{"compound": "CsRb3O2", "space_group": "P-4m2", "method": "r2SCAN meta-GGA", "magnetic moment [μB/atom]": 0.00}
{"compound": "Ba2CdB6O12", "space_group": "#148", "method": "r2SCAN meta-GGA", "magnetic moment [μB/atom]": 0.00}
{"compound": "calcite-type aluminium orthoborate", "method": "the Bethe-Salpeter equation (on r2SCAN's bands)", "Bethe-Salpeter binding energy Eb of the first singlet exciton [eV]": 1.374, "splitting between the lowest singlet and the lowest bright exciton [meV]": 674, "energy of the first non-dark singlet exciton relative to the lowest singlet [meV]": 656, "total oscillator strength of the lowest bright exciton [per nm³]": 2.45, "oscillator strength of the first bright exciton along its strongest polarization direction [per nm³]": 3.7, "singlet–triplet exchange splitting of the lowest exciton [meV]": 250.6}
{"compound": "KCo3O6", "space_group": "#5", "method": "r2SCAN+U", "density [g cm⁻³]": 3.98, "energy relative to competing phases [meV per atom]": 8}